First-principles data

According to PBE, ordered Sc0.5Ga0.5N [R-3m] (with the lattice vectors of ScInN2) has a hole effective mass (harmonic mean over directions) of 0.591 m₀.
At the PBEsol+D3 level, PbFCl-type BaFI (remark: doubtful) shows a hole effective mass (harmonic mean over directions) of 0.825 m₀.
At the LAK level, ordered SrHf0.5Zr0.5O3 [Pmm2] (remark: doubtful) shows a hole effective mass (harmonic mean over directions) of 1.298 m₀.
At the PBE+U level, HgZnS2 [P3m1] shows a hole effective mass (harmonic mean over directions) of 0.166 m₀.